DFT results

Sr2ZnWO6 in I4/m, (101) surface / DFT (r2SCAN) / surface energy σ: 1.1 J/m²
Ba2SrSb2 in P21/c, (201) surface plane / r2SCAN+rVV10 / surface energy σ: 0.6 J/m²
BaMg2O3 in Immm, (010) surface plane / DFT (r2SCAN) / surface energy σ: 1.0 J/m²
La2CdO4 in Fd-3m, (111) surface / DFT (r2SCAN) / surface energy σ: 0.6 J/m²
Cd2SiTe4 in I-42m, (301) surface plane / r2SCAN+rVV10 / surface energy σ: 0.4 J/m²
NaCuZrS3 in Cmcm, (010) surface plane / DFT (r2SCAN) (remark: may be polar) / surface energy σ: 0.7 J/m²
Ag4Te5S in Pmmn, (110) surface plane / DFT (r2SCAN) (remark: perhaps lowered by a distortion) / surface energy σ: 0.2 J/m²
Sc2TeO6 in P321, (30-32) surface plane / DFT (r2SCAN) / surface energy σ: 1.4 J/m²
PrZnGa3 in I4mm, (110) surface plane / DFT (r2SCAN) / surface energy σ: 0.9 J/m²
AgGa2AsSe2 in I-4m2, (001) surface / DFT (r2SCAN) / surface energy σ: 0.3 J/m²
Zr3TaCo8 in R3m, (10-17) surface plane / DFT (r2SCAN) / surface energy σ: 2.4 J/m²
FeCo3B4 in Pm, (012) surface plane / DFT (r2SCAN) / surface energy σ: 2.2 J/m²
Lu2O2(O2) in C2/m, (201) surface plane / DFT (r2SCAN) / surface energy σ: 1.2 J/m²
Ti2SnO6 in Pnnm, (210) surface plane / DFT (r2SCAN) / surface energy σ: 1.2 J/m²
Fe4Co5 in I4/mmm, (110) surface plane / DFT (r2SCAN) / surface energy σ: 2.5 J/m²
BaSr3Zr4Se12 in Pm, (10-1) surface plane / DFT (r2SCAN) (remark: may be polar) / surface energy σ: 0.6 J/m²
ZnAuGaS3 in P1, (011) surface plane / r2SCAN+rVV10 (remark: perhaps lowered by a distortion) / surface energy σ: 0.6 J/m²
Na13Cd2 in P-1, (101) surface plane / r2SCAN+rVV10 / surface energy σ: 0.3 J/m²
Pd5Ge in C2/m, (011) surface plane / DFT (r2SCAN) / surface energy σ: 1.5 J/m²
ReRu3 in P63/mmc, (0001) surface plane / DFT (r2SCAN) / surface energy σ: 2.9 J/m²
Ti2ZnAl in P4/mmm, (211) surface plane / DFT (r2SCAN) / surface energy σ: 2.0 J/m²
La2O2Te in I4/mmm, (102) surface plane / DFT (r2SCAN) / surface energy σ: 0.8 J/m²
Ni2ScO4 in I41/a, (100) surface plane / DFT (r2SCAN) / surface energy σ: 2.3 J/m²
wollastonite (CaSiO3) in P-1, (001) surface plane / DFT (r2SCAN) / surface energy σ: 0.8 J/m²